First-principles data

Al2GaIn3P6 in P1 by r²SCAN → theoretical energy band gap 1.9 eV